diamond cubic Si (Fd-3m), Sn on Si's site, neutral, 1e20 defects/cm³ | r2SCAN + T-matrix and Boltzmann transport (remark: this method missed its lab check) | mean phonon relaxation rate due to defect scattering at 1 THz: 0.36 ns⁻¹ | mean phonon relaxation rate due to defect scattering at 1.5 THz: 2.8 ns⁻¹ | mean phonon relaxation rate due to defect scattering at 2 THz: 21 ns⁻¹ | mean phonon relaxation rate due to defect scattering at 3 THz: 240 ns⁻¹ | mean phonon relaxation rate due to defect scattering at 4 THz: 84 ns⁻¹ | mean phonon relaxation rate due to defect scattering at 6 THz: 74 ns⁻¹
the reaction Ti(NH3)F3* → Ti(NH2)(HF)F2* on N/Ti-terminated TiN(100) | RPBE//rev-vdW-DF2 (remark: this method puts whole depositions too far uphill) | ΔE_rxn (species adsorbed separately): 1.44 eV
Cl⁻ formation from gaseous MgClBr by electron-induced ion-pair dissociation, leaving MgBr⁺ | ωB97M-V//ωB97X-D3(BJ) (remark: not checked against measurements) | thermodynamic threshold energy at 0 K: 8.72 eV
an isolated pair of neutral Ne and Lu atoms, lowest electronic state found, relative to the separate atoms | scalar-relativistic r2SCAN (remark: not checked against measurements) | interatomic potential energy U(r) at r = 2 Å: 1.103 eV | interatomic potential energy U(r) at r = 2.2 Å: 0.600 eV | interatomic potential energy U(r) at r = 2.4 Å: 0.362 eV | interatomic potential energy U(r) at r = 2.6 Å: 0.214 eV | interatomic potential energy U(r) at r = 2.8 Å: 0.128 eV | interatomic potential energy U(r) at r = 3 Å: 0.075 eV